Q: What does r²SCAN give for BaYSn₃ (Cmcm, orthorhombic)?
A: The main component Vzz of the EFG tensor at Ba is -4.80 ×10²¹ V/m², the EFG asymmetry parameter η at the Ba site is 0.45, the size of the Ba NMR quadrupolar coupling CQ is 27.4 MHz, the position of the highest-frequency peak in the barium NQR spectrum is 14.2 MHz, the main component Vzz of the EFG tensor at Y is 1.48 ×10²¹ V/m² and the EFG asymmetry parameter η at the Y site is 0.02.

Task: estimate the r²SCAN result for Yb₂AlGe₃ (Pnma, orthorhombic).
Answer: main component Vzz of the EFG tensor at Al 1.09 ×10²¹ V/m², EFG asymmetry parameter η at the Al site 0.00, size of the Al NMR quadrupolar coupling CQ 3.85 MHz and position of the highest-frequency peak in the aluminum NQR spectrum 1.15 MHz

Q: What does r2SCAN+rVV10 give for C₆H₆CdN₈O₄ (C2/c, monoclinic)?
A: The main component Vzz of the EFG tensor at Cd is 2.00 ×10²¹ V/m² and the EFG asymmetry parameter η at the Cd site is 0.11.

Task: estimate the r²SCAN result for LaMnRhP₂ (I4̄m2, tetragonal).
Answer: main component Vzz of the EFG tensor at La -1.87 ×10²¹ V/m², EFG asymmetry parameter η at the La site 0.90, size of the La NMR quadrupolar coupling CQ 9.32 MHz, position of the highest-frequency peak in the lanthanum NQR spectrum 1.82 MHz, main component Vzz of the EFG tensor at Mn 1.90 ×10²¹ V/m² and EFG asymmetry parameter η at the Mn site 0.07